Computed values

Within r2SCAN+rVV10, the etch step (*Ge)3Ge(OH) + H2O(g) + NH3(g) → (*Ge)2Ge(OH)2 + *GeH + NH3(g) (H2O breaking the Ge-Ge back bond, with NH3 as the proton's relay) on Ge(111) with a monolayer of H (one on each outermost Ge atom) (simulation box with 1.25 nm² in-plane area) is found to have a zero-point correction to the activation barrier (from the adsorbed state) of -0.14 eV, a zero-point correction to the transition-state energy (relative to the separated reactants) of 0.03 eV, a zero-point correction to the co-adsorption energy of both molecules before reaction of 0.17 eV and a zero-point correction to the reaction energy (from the separated reactants to the separated products) of -0.03 eV. Within r2SCAN+rVV10, the ligand transfer O* + BBr3 → O-BBr2* + Br*, which hands Br to a top Si atom (originally bonded to 4 O) on a-SiO₂ with free OH at 1.4 per nm² (periodic surface cell, 1.45 nm² in area) (remark: one patch of a glass that a learned potential made; the site is in a strained three-membered ring; the surface is metastable, as it has a lower form) is found to have a zero-point correction to the activation barrier (from the adsorbed state) of -0.01 eV, a zero-point correction to the transition-state energy (relative to the separated reactants) of -0.01 eV, a zero-point correction to the adsorption energy before reaction of 0.02 eV and a zero-point correction to the reaction energy (from the separated reactants to the product) of 0.05 eV.